## gaseous ReCl5
PBE0-D3(BJ)//ωB97X-D3(BJ) results
remark: the singlet is spin-contaminated, so the true gap may be twice this; strong spin-orbit coupling is left out
singlet energy relative to the triplet: 29.9 kJ mol⁻¹

## gaseous RhBr4⁻, triplet, anion of: rhodium tetrabromide
ωB97X-D3(BJ) results
remark: a ground state's spin is unsure
zero-point vibrational energy: 0.087 eV
lowest harmonic vibrational wavenumber: 36 cm-1
highest vibrational frequency in the harmonic approximation: 292 cm-1

## (O₂)_i in a-InZnO (In:Zn = 1:5), at a site beside a void where it rests at charge 0 as a triplet O2 molecule, with O bonded to In at 2.62 Å, and O bonded to Zn at 2.44 Å, Fermi level at the conduction band minimum, against O2 gas
DD-PBE0 results
remark: a learned potential made the glass; not checked against measurements, and a related check on crystals missed; without dispersion; one site in one model
formation energy in charge state 0: 1.09 eV

## freestanding anatase (I41/amd) TiO₂ (112) slab with 6 cation layers, 1 substitutional (NH)_O per 29 Å² of each surface
r2SCAN+rVV10 results
remark: not checked against measurements
layer-averaged bond length for cation layer 1 (layer 1 outermost, both faces averaged): 1.877 Å
layer-averaged bond length for cation layer 2 (layer 1 outermost, both faces averaged): 1.938 Å
layer-averaged bond length for cation layer 3 (layer 1 outermost, both faces averaged): 1.944 Å

## α-Al₂O₃, Sb substituting for Al, total magnetization (μB): 1 for q = +1, 0 for q = 0
DFT-r2SCAN results
remark: one charge is never the lowest (negative U); such values missed their lab check
free-to-bound emission linewidth at 0 K (electron capture in charge state +1): 0.74 eV
emission FWHM at 0 K for hole capture in charge state 0: 0.67 eV

## interstitial H in amorphous InGaZnO4 (cooled at 3 K/ps)
DD-PBE0 results
remark: a learned potential made the glass; not checked against measurements; some of its traps are shallow in r2SCAN, and may ionise in a larger cell
σ[ε(+1/-1)] over samples, each charge at its lowest-energy site: 0.11 eV

## gas-phase reaction ZnCl(acac) → Zn(acac) + Cl, acac: acetylacetonato
a collision-limit estimate on PBE0-D3(BJ) results
remark: not checked against measurements
upper-limit estimate of log10(k∞ / s⁻¹) at T = 200 °C: -31.8
upper-limit estimate of log10(k∞ / s⁻¹) at T = 300 °C: -23.3
upper-limit estimate of log10(k∞ / s⁻¹) at T = 400 °C: -17.3

## clean (110) surface of GaAs, C atom (bonded to 3 H and O) of intact adsorbed MeOH, areal coverage of 0.74 per square nanometer
r2SCAN ΔSCF on r2SCAN+rVV10 geometries results
remark: not checked against measurements; less sure, as electrons probably drifted into a level that the hole pulls down
C 1s CLS (reference: C bonded to 3 H and O in gas-phase MeOH): -0.53 eV
final-state (screening) part of the C 1s shift (relative to C bonded to 3 H and O in gaseous MeOH): -1.94 eV

## α-cristobalite SiO2(101) with 4.9 single silanols per nm², O atom (in CH3O3S; bonded to S, and to Si of the surface) of the adsorbed product of the step OH* + MeSO3H → O3SMe* + H2O, coverage 0.61 per nm²
r2SCAN on r2SCAN+rVV10 geometries results
remark: the product may have lower forms
ground-state Bader charge of O: -1.47 e
q_Bader(O) with the core hole (hole charge included): -0.84 e
ΔN_Bader of the adsorbate (core-hole state minus ground state, overestimates charge transfer): 0.14

## aqueous conversion of [ZnCl(OH)(H2O)2] (distorted tetrahedral, singlet) to [ZnCl(OH)(H2O)] (trigonal planar, singlet), reaction balanced with liquid water
ωB97M-V/SMD//B3LYP-D4 with no outer waters results
remark: not checked against measurements
standard Gibbs energy change (ΔG°, 25 °C): 24.1 kJ mol⁻¹

## pristine Mo(110), reaction [C5H14NSi]* + TaCl5 → Cl* + [C5H14NSi]TaCl4* at a full inhibitor layer of (dimethylamino)trimethylsilane (bound by SiMe3(NMe2) → SiC5H14N* + ½ H2; 2.0 per nm²), in-plane cell area 1.54 nm², pressure of the gas 10 Pa
transition-state theory on rev-vdW-DF2//r2SCAN+rVV10 results
remark: not checked against measurements; an upper limit; with estimated vibrations
base-10 logarithm of the reactive sticking coefficient, 400 °C: 0.0

## zinc-blende BP, O in an interstitial position, 1 × 10²⁰ neutral defects per cubic centimeter
HSE06 (partly with r2SCAN force constants) + T-matrix and Boltzmann transport results
remark: the same calculation in r2SCAN missed its lab check; from a small supercell, whose images affect the defect strongly
phononic thermal conductivity kph at 200 K: 419 W/mK
phononic thermal conductivity kph at 400 K: 183 W/mK
phononic thermal conductivity kph at 600 K: 126 W/mK

## ZrIn2 (I41/amd), r2SCAN structure
r2SCAN + SOC + Boltzmann transport with a constant mean free path results
remark: the same calculation in r2SCAN missed its lab check; a component's sign depends on the scattering that is assumed
ordinary Hall coefficient for B ∥ a and ωcτ ≪ 1 at 295 K (RH < 0 for electrons): 2.96 ×10⁻¹⁰ m³/C
low-field ordinary Hall coefficient RH at 295 K for B ∥ c: 2.18 ×10⁻¹⁰ m³/C
orientationally averaged weak-field ordinary Hall coefficient at 295 K: 2.70 ×10⁻¹⁰ m³/C

## gaseous Sc(NH2)2⁻, singlet, anion of: diamidoscandium
ωB97X-D3(BJ) results
net atomic charge of scandium in the Hirshfeld scheme: -0.29 e
Hirshfeld fragment charge of each amide (NH2) ligand: -0.35 e

## the reaction Al(acac)I2* → AlI2* + acac* on Al/Co-terminated CoAl(110), acac: acetylacetonate
harmonic transition-state theory on rev-vdW-DF2 results
remark: this method missed its lab check on barriers; a bond is so stretched that an adsorbate may be little more than its pieces; the program warned about an electronic state; the barrier may be far too high, as the path may not begin at the reactant's lowest pose
base-10 logarithm of the per-site reverse rate constant in s⁻¹ at 300 °C and unit coverages: 6.9

## bixbyite In₂O₃, Bi substituting for In, In site, CN = 6 (O), d_avg = 2.19 Å, M = 1 μB (q = +1), 0 μB (q = 0)
DD-r2SCAN results
remark: the host also self-traps holes; such values missed their lab check
emission FWHM at 0 K for hole capture in charge state 0: 0.48 eV

## polar orthorhombic (Pca21) ZrO2 with Mg on 3.12% of the cation sites and compensating vacancies on 1.56% of the O sites, clamped to the polar phase's (001) plane at -2% biaxial strain, in its own lowest orientation, one quasi-random Zr31MgO63 cell
DFT-PBEsol results
remark: not checked against measurements
smallest pseudocubic lattice constant: 4.948 Å
intermediate edge length of the pseudocubic cell: 5.143 Å
maximum pseudocubic lattice parameter: 5.271 Å

## gaseous AsHBr2, name: dibromoarsine
r2SCAN-D4//ωB97X-D3(BJ) results
remark: this method's mean absolute error is over its lab check's limit
vertical ionisation energy (VIE): 9.63 eV

## gallium dangling bond back-bonded to three nitrogen atoms near the interface of SiO₂ on polar GaN faces, 0.7 Å into the GaN from interface 1, the Ga face, (0001), of GaN against SiO2, total charge 0, reaction: Ga• + H2 → Ga-H + H
LC-ωPBE results
remark: one path at one site in one model; the released atom ends up bonded, not free; more than one step, with one saddle converged; not checked against measurements
reverse reaction barrier: 0.69 eV

## an O vacancy near the interface of amorphous SiO2 on amorphous InGaZnO4 (model 2), 1.8 Å into the amorphous SiO2 from interface 2, at a site bonded to 1 In + 1 Si
HISS results
remark: one site in one model; a metastable level in HSE06; the same calculation in HSE06 missed its lab check
(+1/0) charge transition level above the VBM of amorphous InGaZnO₄: 2.89 eV

## gaseous Mo(CO), name: carbonylmolybdenum
CCSD(T)//ωB97X-D3(BJ) results
remark: not checked against measurements; a ground state's spin is unsure
electron affinity (adiabatic): 1.03 eV
vertical photodetachment energy of the anion: 1.03 eV

## reaction H2* + Br* → HBr* + H* on Si-terminated hexagonal MoSi2(10-11)
harmonic transition-state theory on rev-vdW-DF2 results
remark: this method missed its lab check on barriers; the surface itself rearranges; DFT didn't follow the whole path
log10(kf/s⁻¹) at 200 °C, per site at unit coverages: -2.2
log10(kf/s⁻¹) at 300 °C, per site at unit coverages: -0.1
log10(kf/s⁻¹) at 400 °C, per site at unit coverages: 1.3

## gaseous Si3H8, name: trisilane
ωB97M-V without VV10//ωB97X-D3(BJ) results
remark: not checked against measurements
orientationally averaged static electronic polarizability: 13.8 Å3

## gaseous RuF2(CO)4, name: tetracarbonyldifluororuthenium
ωB97X-D3(BJ) results
distance between the central Ru atom and a coordinating F atom: 1.980 Å
shortest Ru–C bond length (central atom to ligand): 1.913 Å
maximum centre-to-ligand Ru–C distance: 1.990 Å
C-Ru-C bond angle (min.): 94 degrees
widest C–Ru–C angle: 169 degrees
C-Ru-F bond angle (min.): 86 degrees